tetragonal Zr₅TaSi₄ (P4/m), +2.4% biaxial strain parallel to (001)
functional: DFT (r2SCAN)
DOS within ~0.2 eV of EF: 0.615 states/eV per atom
energy relative to the unstrained structure: 17.78 meV atom⁻¹
average in-plane normal stress (+ tensile, − compressive): 6.062 GPa